Simulation summary

disilazane adsorbed on bare Cu(111), coverage 1.14 per nm², intact by r²SCAN+rVV10 -> net Bader charge of the adsorbate -0.15 e, adsorbate-induced work function change -0.82 eV
one F atom on free-standing graphene with a six-atom hole (one ring) whose 6 rim atoms each carry one H by r²SCAN+rVV10 (remark: barely checked against measurements) -> E_ads at the preferred site (vs. isolated atom, > 0 if bound) 2.75 eV, energy relative to ½ F2 (at its deepest site) -1.91 eV
am-Ga2O3, O atom (bonded to 3 Ga; 2.50 Å from the defect) at interstitial H (charge +1; as a hydroxyl; nearest metals Ga at 2.2 Å, Ga at 2.3 Å, Ga at 2.6 Å, Ga at 2.9 Å and Ga at 2.9 Å) by HSE06 on r²SCAN geometries (remark: such values missed their lab check; a learned potential made the glass; includes a lasting rearrangement of the glass) -> ¹⁷O quadrupole coupling C_Q (eQV_zz/h) 5.70 MHz
hydrogen-terminated 4H-SiC(000-1) surface, reaction Al(CH3)3(g) + H* → Al(CH3)2* + CH4(g) (exchange with a surface group; the two bonds swap partners) at a surface C atom, 0.98 nm² cell by HSE06-D3(BJ)//r²SCAN+rVV10 (remark: its k-points omit Γ, so the gap may be too wide) -> calculated E_gap (thin slab, incl. surface states, before reaction) 3.81 eV, highest occupied level of the slab relative to the vacuum level before the reaction -4.56 eV, slab LUMO energy relative to vacuum before the reaction step -0.75 eV, calculated band gap E_g of the thin slab with surface states at the transition-state geometry 3.81 eV, calculated thin-slab band gap including surface states after the reaction and removal of any gaseous product 3.79 eV, E_HOMO − E_vac of the slab after the reaction step with any gaseous product removed -4.82 eV